Calculated properties

O<sub>2</sub> on O-precovered 1 ML Re/Os(0001) (3/4 ML O, -4.2% strain) by the mean of r2SCAN and BEEF-vdW -> O<sub>2</sub> dissociation barrier 0.47 eV, energy of dissociative adsorption of O<sub>2</sub> -5.08 eV, surface work function (WF) before interaction with the incident O<sub>2</sub> 6.53 eV
O<sub>2</sub>/Co(0001) (clean surface, strain ε = +4%) by BEEF-vdW (Quantum ESPRESSO) -> O<sub>2</sub> dissociation barrier 0.00 eV, energy of dissociative adsorption of O<sub>2</sub> -5.01 eV, surface work function (WF) before interaction with the incident O<sub>2</sub> 4.90 eV